tungsten at the Σ9 (221)[1-10] symmetric tilt grain boundary in bcc molybdenum, 1 solute atom per 0.89 nm²
functional: DFT (PBEsol)
remark: the same calculation in r2SCAN missed its lab check
segregation energy from a substitutional site in bulk Mo (negative if bound) (most stable site): 0.00 eV